Crystal; System; Method; Remark; Result
interstitial H near the interface of amorphous Al2O3 on amorphous InGaZnO4; 4.7 Å into the amorphous InGaZnO4 from interface 1, bonded to 1 O at charge +1, bonded to 1 In + 1 Zn at charge -1; DFT-r2SCAN; "one site in one model; one charge is only metastable; includes a wider rearrangement of the stack; not converged with the cell's size; its depth differs with its charge; the same calculation in HSE06 missed its lab check"; Fermi level above the amorphous InGaZnO4 VBM at which charge states +1 and -1 have equal formation energy 2.53 eV
oxygen vacancy (V_O) close to the interface between amorphous SiO2 and amorphous InGaZnO4; at a depth of 1.2 Å in amorphous InGaZnO4 from interface 2, 3-fold coordinated by In; DFT-HSE06; "one site in one model; the glass itself may hold the carrier; includes a wider rearrangement of the stack; not converged with the cell's size; a lower structure may be missing; this method missed its lab check"; "Fermi level above the amorphous InGaZnO4 VBM at which charge states +2 and 0 have equal formation energy 2.13 eV; trap depth below the conduction band of amorphous InGaZnO4, +2/0 transition 0.50 eV; Fermi level above the amorphous SiO2 VBM at which charge states +2 and 0 have equal formation energy 3.29 eV; trap depth below the conduction band of amorphous SiO2, +2/0 transition 4.18 eV"
O interstitial near the amorphous HfO2/amorphous InGaZnO4 interface; 1.8 Å into the amorphous HfO2 from interface 1, bonded to 3 Hf at charge +2, bonded to 1 Ga + 2 Hf + 1 In at charge -2; TASK; "one site in one model; the defect moves or rebonds away from this site; not converged with the cell's size; the same calculation in HSE06 missed its lab check"; Fermi level above the amorphous InGaZnO4 VBM at which charge states +2 and 0 have equal formation energy 0.46 eV